Simulation summary

compound	case	method	remark	separation between the Mg under attack and the departing O [Å]	Mg–H attack distance (target atom to the attacking atom of the molecule) [Å]	distance d(H–H) between the molecule's attacking atom and the atom being transferred [Å]	distance of the transferred hydrogen atom from the leaving oxygen atom [Å]
amorphous MgSiO<sub>3</sub> network	reaction Mg-O + H2 → Mg-H + H-O of one molecule with one Mg-O bond, at one 2.01 Å bond picked for a low transition state, with the attacked Mg bonded to 4 O, and the leaving O to 1 Si and 3 Mg at angles of 88°, 91° and 122° to the bond, at the transition state	r2SCAN+rVV10	a learned potential made the glass; other bonds change too; a higher saddle may lie on the way	3.40	1.84	1.88	0.98